Crystal, Space group, Theory, Result
CsTa6Te12, P-1, r²SCAN+rVV10, shear modulus G 11 GPa; Young's modulus of elasticity 28 GPa
Ge3As4O12, I-43d, r²SCAN, density 4.07 g cm⁻³; cohesive energy (E_coh) 4.50 eV/atom